First-principles data

Ag2AuGe2Si3P6 (space group Cm)
functional: r2SCAN meta-GGA
Λ at κ<sub>cum</sub>/κ<sub>L</sub> = 0.5 (r2SCAN phonon BTE, 300 K): 33.8 nm
relative weight of four-phonon processes in the scattering of heat-conducting phonons at 300 K (r2SCAN Boltzmann transport): 11.7 %

orthorhombic Rb<sub>2</sub>Te<sub>2</sub> (space group Pbam)
functional: r2SCAN+rVV10
volume: 38.6 Å³/atom

Ba4Bi2ScTaO12 (space group P2/m)
functional: r2SCAN meta-GGA
formation energy: -2.71 eV per atom

rhombohedral Be<sub>3</sub>O<sub>7</sub>Si<sub>2</sub> (10-10) (space group R32)
functional: r2SCAN meta-GGA
surface energy: 0.82 J/m2

trigonal CrN<sub>2</sub>V (10-12) (space group P-3m1)
functional: r2SCAN meta-GGA
surface energy: 2.30 J/m2

BaSrGe (space group Pnma), temperature: 300
functional: Boltzmann equation in r2SCAN
κ<sub>l</sub>,avg at T = 300 K (r²SCAN): 0.98 W/mK
lowest directional κ<sub>L</sub> at 300 K (r2SCAN, phonon BTE): 0.84 W/mK
anisotropy factor κ<sub>lat</sub>(max)/κ<sub>lat</sub>(min) at T = 300 K from the BTE with the r2SCAN meta-GGA: 1.28
mean relative phonon linewidth at 300 K (BTE, r2SCAN): 2.52 %
relative coherence contribution to the lattice thermal conductivity at 300 K (BTE, r2SCAN): 15.09 %

Ca3V2O8 (space group C2/m)
functional: G0W0@r2SCAN, with spin-orbit coupling where it matters, at 300 K
G0W0 electron density-of-states effective mass: 3.19 m0

GeNbTe3 (space group P3m1)
functional: r2SCAN+D4
elastic shear modulus: 20 GPa
elastic modulus (E): 49 GPa

monoclinic Cs<sub>3</sub>Ge<sub>2</sub>Pb<sub>2</sub>Rb (space group C2)
functional: r2SCAN+rVV10
elastic shear modulus: 5 GPa
elastic modulus (E): 14 GPa

tetragonal AgGaGeP<sub>4</sub>Si (space group I-4)
functional: r2SCAN+rVV10
elastic shear modulus: 51 GPa
elastic modulus (E): 129 GPa

tetragonal PbPt<sub>2</sub>S<sub>3</sub> (space group P4<sub>1</sub>2<sub>1</sub>2), temperature: 300
functional: r2SCAN meta-GGA
κ<sub>ph</sub> ∥ c (300 K, BTE, r2SCAN): 1.79 W/mK

hexagonal ordered Ta<sub>0.25</sub>Nb<sub>0.75</sub>S<sub>2</sub> (space group P-6m2)
functional: vdW-DF-cx
volume: 19.2 Å³/atom

orthorhombic Si<sub>2</sub>ON<sub>2</sub> (disilicon dinitride oxide) (space group Pbcn), (010) surface
functional: r2SCAN meta-GGA
surface energy: 2.27 J/m2

orthorhombic ordered SnTe<sub>0.5</sub>Se<sub>0.5</sub> (space group Pmc2<sub>1</sub>)
functional: r2SCAN+rVV10
interlayer slip barrier per unit area: 7.00 meV/Å^2
interlayer sliding barrier (at the harder gap if there are two): 7.00 meV/Å^2

ZrTiTa4O8N4 (space group P-1)
functional: r2SCANh
theoretical VBM–CBM gap: 3.38 eV

GaI (space group Cmcm)
functional: rev-vdW-DF2
volume: 32.3 Å³/atom

orthorhombic AlAs<sub>2</sub>CdCs (011) (space group Pnma)
functional: r2SCAN+rVV10
surface energy: 0.59 J/m2

tetragonal GeIn<sub>4</sub>Te<sub>5</sub> (space group I4/m)
functional: r2SCAN+rVV10
elastic shear modulus: 19 GPa
elastic modulus (E): 50 GPa

tetragonal ordered Sn<sub>0.375</sub>Ge<sub>0.5</sub>Si<sub>0.125</sub> (space group I-42m)
functional: r2SCAN+rVV10
magnetic moment per atom: 0.00 μB per atom

monoclinic PdSSe (110) (space group Cc)
functional: r2SCAN+rVV10
surface energy: 0.87 J/m2

rhombohedral B<sub>3</sub>KSi (space group R-3m), wavelength: 355, thickness: 2000, diameter: 50, bias: 3, gap: HSE06, bands: semilocal
functional: AMSET (on r2SCAN's bands)
electron drift mobility in the photodiode: 245.1 cm2/V·s
mobility μ<sub>p</sub> of holes in the photodiode material: 149.5 cm2/V·s

Si3P4 (space group C2/m)
functional: r2SCAN meta-GGA
formation energy: -0.12 eV per atom

orthorhombic MgSe (magnesium selenide) (space group Cmcm)
functional: r2SCAN+rVV10
density: 3.89 g/cc
energy relative to competing phases: 60 meV atom⁻¹
cohesive energy (E<sub>coh</sub>): 3.67 eV per atom
measured: MgSe (phase not stated): cohesive energy = 662 kJ/mol, or 3.43 eV per atom (heats of formation); MgSe (rock salt, Fm-3m): density = 4.21 g/cm³

monoclinic PbS<sub>5</sub> (space group P2<sub>1</sub>/m)
functional: HSE06 hybrid DFT
theoretical minimum direct energy gap: 0.78 eV

orthorhombic AlAsH<sub>3</sub>In<sub>2</sub>P<sub>3</sub> (space group Cmc2<sub>1</sub>)
functional: HSEsol
magnetic moment per atom: 0.00 μB per atom

trigonal CaMgN<sub>2</sub>Sc (space group P3m1), spin-orbit: if heavy
functional: r2SCAN meta-GGA
ρ<sub>el</sub>-ph (T = 300 K, lowest-resistivity direction): 15.22 uOhm cm
ratio of the resistivity along the least conductive direction to that along the most conductive: 21.56
electrical resistivity due to phonon scattering at 77 K in the Ziman approximation, using r2SCAN with any correction for spin-orbit interaction: 1.57 uOhm cm
d ln ρ<sub>e</sub>-ph/dT at T = 300 K (r2SCAN, SOC-corrected where applicable): 0.427 % per K
electron transport relaxation time τ<sub>tr</sub> at 300 K (Drude model, r2SCAN, incl. any SOC correction): 31.9 fs
ω<sub>p</sub> (r2SCAN + SOC correction, if any): 2.62 eV

Y2Mg3Ru (space group P4/mmm), spin-orbit: if heavy
functional: anisotropic Eliashberg theory in r2SCAN
superconducting transition temperature from anisotropic Eliashberg theory in r2SCAN, including any correction for spin-orbit coupling: 0.0 K

rhombohedral BiCHf<sub>2</sub> (space group R-3m)
functional: r2SCAN meta-GGA
magnetic moment per atom: 0.00 μB per atom

trigonal HfN<sub>3</sub>Sc<sub>2</sub> (space group P-3m1)
functional: r2SCAN meta-GGA
K<sub>0</sub>: 232 GPa

rhombohedral GeO<sub>8</sub>Pd<sub>3</sub> (space group R-3m), temperature: 300
functional: r2SCAN meta-GGA
maximum directional lattice thermal conductivity at 300 K from the Boltzmann transport equation with r2SCAN: 55.52 W/mK
lattice contribution to the thermal conductivity at 300 K (directional average, single isotope per element, r2SCAN + BTE): 57.94 W/mK
relative weight of four-phonon processes in the scattering of heat-conducting phonons at 300 K (r2SCAN Boltzmann transport): 2.0 %
Λ at κ<sub>cum</sub>/κ<sub>L</sub> = 0.5 (r2SCAN phonon BTE, 300 K): 205.7 nm
κ<sub>L</sub> along a at 300 K (BTE, r2SCAN): 53.23 W/mK
lattice contribution to the thermal conductivity along b at 300 K (Boltzmann transport, r2SCAN meta-GGA): 53.23 W/mK

monoclinic CF<sub>8</sub>Ni<sub>8</sub>O<sub>12</sub>Se<sub>3</sub> (space group Pm), temperature: 300
functional: Boltzmann equation in PET-OMat, on a structure that the potential relaxed and DFT didn't
direction-averaged lattice thermal conductivity at 300 K from the phonon BTE with a machine-learning interatomic potential: 4.16 W/mK
BTE-calculated κ<sub>latt</sub> in the direction of easiest heat flow at 300 K (ML interatomic potential): 4.59 W/mK
smallest eigenvalue of κ<sub>lat</sub> (ML potential, phonon BTE, T = 300 K): 3.80 W/mK
ratio of largest to smallest principal lattice thermal conductivity at 300 K from the phonon Boltzmann equation with a machine-learnt potential: 1.21
κ<sub>L</sub>,avg (300 K, isotopically pure, BTE, MLIP): 4.19 W/mK
MLIP-predicted mean relative line width of the phonon modes at 300 K from the Peierls-Boltzmann equation: 1.87 %

monoclinic Ag<sub>2</sub>Al<sub>2</sub>SSe<sub>3</sub> (space group C2)
functional: r2SCAN meta-GGA
volume: 23.7 Å³/atom